SOGGA run on NbC in Amm2 finished: density of states within about 0.4 eV of the Fermi level = 0.747 states/eV per atom
DFT-PBEsol run on RhKTe₂ in R3m, (112̄0) face, film thickness 4.1 Å finished: work function = 3.63 eV
SevenNet-l3i5 (machine-learned potential) run on Rb2In2Se3S in Pm finished: bulk modulus = 33 GPa
DFT-PBEsol run on HfSb₂ in I4/mcm, (101) face, film thickness 6.8 Å finished: density of states within about 0.2 eV of the Fermi level = 0.581 states/eV per atom
DFT-r2SCAN run on AuSnAs in P3m1 finished: density of states within about 0.2 eV of the Fermi level = 0.461 states/eV per atom, mean Fermi velocity = 9.372 10⁵ m/s
PBEsol+D3(BJ) run on SnMgK₂Te₄ in I4̄2m finished: electron effective mass = 0.38 m_e
DFT-HSE06 run on SrAgCrSe3 in P21/m, Pb substituting for Ag, 1 in 4 finished: calculated gap between filled and empty levels = 0.695 eV, net spin moment of the cell = 13 μB, largest spin moment on one atom = 3.667 μB
OFR2 run on In₅TaTi₆ in Cmmm, (010) face, film thickness 19.7 Å finished: density of states within about 0.2 eV of the Fermi level = 1.068 states/eV per atom